DFT results

| Compound | Space group | Case | Method | Remark | Result |
|---|---|---|---|---|---|
| clean Si(001)-2×1, with one Sb atom in the nearest like top site that isn't bonded to the site | - | reaction GeH4(g) → GeH3* + H* (dissociative adsorption) at the two atoms of one dimer (bare Si and bare Si), 2.36 nm² cell | RPBE//r2SCAN+rVV10 | not checked against measurements | reactant adsorption energy (negative if bound) 0.00 eV; overall reaction energy, from the separated reactants to the product -1.85 eV |
| dissociation step *CCHCHCC → *CHCC + *CHC on the (110) facet of NiAl terminated by both Al and Ni | - | - | rev-vdW-DF2 | not checked against measurements | energy change of the surface reaction, each species adsorbed on its own 0.85 eV |
| α-cristobalite SiO2(101) with 4.9 single silanols per nm² | - | Zr atom (in C6H20HfN3O3Zr; bonded to 2 O and 3 N) of the adsorbed product of the step Hf-O-H* + Zr(NMe2)4 → Hf-O-Zr(NMe2)3* + HNMe2 (earlier: HfCl4 binds at O-H and loses Cl as HCl, then H2O replaces the grafted group's Cl with OH, releasing HCl (three times)), coverage 0.61 per nm² | r2SCAN on r2SCAN+rVV10 geometries | the product may have lower forms | net Bader charge of the zirconium atom in the ground state 2.42 e; final-state Bader charge of Zr, including the core-hole charge 2.37 e; gain in QTAIM electron population of the adsorbate due to the core hole (exaggerates the charge transfer) 0.11 |
| P substituting for Ta in amorphous Ta36Si14N50 | - | unweighted average over sites | r2SCAN | not checked against measurements; a learned potential made the glass; only 1 site gave a value | substitutional energy with respect to bulk phosphorus and bulk tantalum 2.03 eV |
| tungstenite (WS2) | P6_3/mmc | B(S), dopant-favourable growth limit, (Δμ_B, Δμ_S) = (-0.2, -1.02) eV with respect to the elements | r2SCAN+rVV10 with HSE06 band edges | the defect may not keep this charge in a larger cell; not checked against measurements | defect formation energy of the +1 charge state for EF at the valence band edge 3.95 eV |
| Cl_Se point defect in 1L Janus WSSe (2H), free-standing | - | - | r2SCAN+rVV10 + spin-orbit coupling | such values missed their lab check | donor level (+/0) above Ev 0.95 eV; donor level (+/0) below Ec 0.63 eV; ε(+1/0) − E_vac -4.48 eV; acceptor level (0/-) above Ev 1.71 eV; acceptor level (0/-) below Ec -0.14 eV; ε(0/-1) − E_vac -3.71 eV |
| O vacancy with added H near the interface of SiO2 on the polar faces of GaN | - | 0.7 Å into amorphous SiO2 from interface 1 (Ga face, (0001), of GaN) | r2SCAN | one site in one model; not checked against measurements | reaction energy ΔE of passivation by atom exchange with H2 molecules, for a Fermi level in the middle of the GaN band gap (ΔE < 0 if exothermic) -1.19 eV |
| the gas-phase reaction Ga(OEt)3 + H2O → Ga(OH)(OEt)2 + EtOH | - | - | ωB97M(2)//PBE0-D3(BJ) | not checked against measurements; the saddle lies below the separated products; the reactants first form a complex; the barrier from the reactants' complex may be much higher | ΔH‡ (298 K), one step, relative to separated reactants -33.0 kJ/mol |
| O vacancy close to the GaN(0001)/Al2O3 interface | - | 1.1 Å into the amorphous Al2O3 from interface 2, the N face, (000-1), of GaN against Al2O3, total charge 0, reaction: among the atoms of the O vacancy + H2, a step that breaks O-Al, Al-O, Al-Al, Al-H and O-H and forms Al-O, Al-H, Al-H, Al-O, Al-H, Al-O and Al-H | r2SCAN+rVV10 | one path at one site in one model; a more direct path may be much lower; the start differs between HSE06 and r2SCAN; not checked against measurements | activation energy of the forward reaction 0.31 eV |
| (101)[010] symmetric tilt grain boundary in θ-CuAl2 | - | - | r2SCAN | a lower structure of the clean boundary exists | minimum Al–Al separation 2.66 Å; shortest Al–Cu interatomic distance 2.40 Å; minimum Cu–Cu separation 2.41 Å |
| TiN(111), with a full layer of O in the places of the next N, and H on one O in three | - | C atom (in C5H14AlO; bonded to H, O and 2 C) of reacted AlMe2(OiPr) (turned into C5H14AlO (with H from the slab, on O)), coverage 1.08 per nm² | r2SCAN ΔSCF on r2SCAN+rVV10 geometries | not checked against measurements; an idealized termination; other products may be lower; the hole is probably overscreened in this small cell | core-level C 1s binding-energy shift (relative to C bonded to H, O and 2 C in gaseous AlMe2(OiPr), after adding the adsorbate-free surface's work function) -0.42 eV; final-state (screening) part of the C 1s shift (relative to C bonded to H, O and 2 C in gaseous AlMe2(OiPr), after adding the adsorbate-free surface's work function) -1.02 eV |
| h-BN | P6_3/mmc | C(N), at the measured lattice, charge 0, spin 1/2, about D3h symmetry, nucleus: B with 3 N at 1.44 to 1.45 Å, 3.85 Å from the atom with the most spin, mean of 6 alike | DD-PBE0 on HSE06 geometries | - | isotropic ¹¹B hyperfine coupling constant -1.50 MHz; ¹¹B anisotropic hyperfine constant b (A∥ = a + 2b) 0.38 MHz; CQ(¹¹B) 3.77 MHz; atomic spin population (Voronoi partitioning) 0.000 electrons |
| aqueous half-reaction [CuF3(H2O)]⁻ + e⁻ ⇌ [CuF3]²⁻ + H2O | - | - | ωB97M-V/SMD//B3LYP-D4 with no outer waters and a literature proton hydration energy | this method missed its lab check; the method's mean absolute error on like measurements is 0.49 V | standard redox potential (vs. SHE) -0.41 V |
| Ta vacancy in amorphous Ta4N5 | - | unweighted average over sites | RPBE on r2SCAN geometries | not checked against measurements; a learned potential made the glass; sites were chosen for an easy hop of the host's atom | energy barrier for a neighboring Ta atom to hop into the vacancy 0.94 eV |
| bare Pt(111) surface | - | one impact of a neutral 4 eV Xe atom, incidence angle 45° from the surface normal, impact parameters 1.59 and 1.69 Å to two top-layer Pt atoms, slab at 0 K, depth measured from the topmost host atom, positive inward | r2SCAN molecular dynamics | one trajectory, not a mean | depth z of the projectile 143.3 fs into the simulation -2.02 Å; depth z of the projectile 173.3 fs into the simulation -2.01 Å; depth z of the projectile 245.3 fs into the simulation -2.60 Å; depth z of the projectile 281.3 fs into the simulation -3.00 Å; depth z of the projectile 317.3 fs into the simulation -3.41 Å; depth z of the projectile 389.3 fs into the simulation -4.22 Å |
| gas-phase reaction MoH6 + H2O → MoH5(OH) + H2 | - | - | r2SCAN-D4//PBE0-D3(BJ) | not checked against measurements | ΔrH(298 K) -160.7 kJ/mol |
| amorphous HfO2 (6.7 OH/nm²) | - | etch step HBr(g) → Br (held as an anion, near the surface but with no covalent bond to it) + H (on 1 O) (HBr splitting its H-Br bond, starting over Hf and O), surface unit cell of 1.19 nm² | r2SCAN+rVV10 | not checked against measurements; no saddle was found; one patch of a glass that a learned potential made; the barrier from the intact adsorbed state is unknown | activation barrier relative to the initial state 0.00 eV |
| Mo | Im-3m | (110) biaxial tension, equal in-plane strains, zero out-of-plane normal stress | RPBE | - | average in-plane true stress at 0.8% biaxial strain 3.15 GPa; average in-plane true stress at 2% biaxial strain 7.44 GPa; average in-plane true stress at 4% biaxial strain 13.3 GPa; average in-plane true stress at 6% biaxial strain 17.7 GPa; average in-plane true stress at 8% biaxial strain 20.5 GPa; average in-plane true stress at 9% biaxial strain 21.2 GPa |
| Si | - | Be(i), spin magnetic moments of 1 and 0 μB in charge states +1 and 0, respectively, metastable in charge state 0 | r2SCAN | from an extrapolated curve; such barriers missed their lab check, and real ones can be far lower | classical electron trapping barrier from configuration-coordinate potential energy curves, defect charge +1 before capture 0.08 eV |
| amorphous InGaZnO4 with a surface OH density of 6.9 nm⁻² | - | Zr atom (bonded to 3 N and 5 C, and to O of the surface) of intact adsorbed ZrCp(NMe2)3, at a coverage of 0.86/nm² | HSE06 ΔSCF on r2SCAN+rVV10 geometries | not checked against measurements; one small patch, and a learned potential made the glass; the surface is metastable, as it has a lower form; at best metastable, as a reacted form is lower; less sure for a transition metal in a compound | core-level Zr 3d5/2 binding-energy shift (relative to Zr bonded to 3 N and 5 C in gaseous ZrCp(NMe2)3) 1.17 eV |
| one Re atom on free-standing graphene with a trivacancy | - | where it lands | r2SCAN+rVV10 | - | QB(Re) 1.37 e; atomic moment of rhenium by Hirshfeld analysis 1.31 Bohr magnetons; net spin moment 1 Bohr magnetons; minimum Re–C distance 2.03 Å |
| second transition state in the aqueous cleavage of the Ti-N bond of TiF3-NH2 (a cluster model of the oxidised surface of a nitride of Ti) by F⁻ | - | 3 further explicit waters, etchant at 1 mol/L, a path on which the metal first binds the new group; at this point: Ti-N breaks | B3LYP-D4/C-PCM | - | Ti-N bond distance (bond to the leaving group) 3.674 Å; modulus of the imaginary frequency ωi 48 cm-1 |
| monoclinic ZrO2 | P21/c | F on O's site next to a vacancy of O, in its lowest form at each charge | HSE06 | the supercell may bias an open shell's anisotropy; not checked against measurements | thermodynamic transition level ε(0/-1) relative to the valence band maximum at a hydrostatic volumetric strain of -1.5% 5.122 eV; thermodynamic transition level ε(0/-1) relative to the valence band maximum at a hydrostatic volumetric strain of +1.5% 5.083 eV; Fermi level above EV at which the stable charge state changes between 0 and -1, with -2% biaxial strain in the (001) plane 5.304 eV; Fermi level above EV at which the stable charge state changes between 0 and -1, with +2% biaxial strain in the (001) plane 4.963 eV; ε(0/-1) − E_VBM under [100] uniaxial stress at -1% strain 5.136 eV; ε(0/-1) − E_VBM under [100] uniaxial stress at +1% strain 5.050 eV |
| Mo_3/W2N(001), tetragonal β-Mo2N prototype, unterminated | - | most stable structure located, not reacted with the substrate | PBEsol | the same calculation in r2SCAN+rVV10 missed its lab check; rests on an intact structure that is metastable against reacting with the surface; the surface is metastable, as it has a lower form | energy gain per atom on clustering of isolated adatoms (positive if clustering is favourable) 0.53 eV; adatom detachment energy (one atom, final state an isolated adatom) 1.18 eV; energy per atom relative to the bulk metal 1.35 eV; energy released per atom on forming the adsorbed cluster from free gas-phase atoms (positive if exothermic) 5.77 eV |